Q: What does r²SCAN give for Ga4GePt3Sr2 (space group P-4m2, #115)?
A: The N(EF) is 0.47 per eV per atom.